Simulation summary

According to GGA-PBE, BiLaLi3P (P3m1, No. 156) has a volume per atom of 21.1 Å³ per atom.